DFT results

[SCAN+rVV10] ordered Cs₁.₅K₀.₅S in P4̄m2, #115: direction-averaged hole mass m_h (harmonic mean) = 2.077 m_e
[MGGAC] InAl2PAs2 in I-4m2: direction-averaged hole mass m_h (harmonic mean) = 0.323 m_e
[LDA] magnesium hafnate (MgHfO₃) in R3̄, #148 (remark: doubtful): direction-averaged hole mass m_h (harmonic mean) = 2.058 m_e
[r2SCAN] ordered K₀.₅Li₀.₅BO₂ in I4̄, #82: direction-averaged hole mass m_h (harmonic mean) = 2.094 m_e, frequency of the highest optical mode at Γ in the computed cell = 986.4 1/cm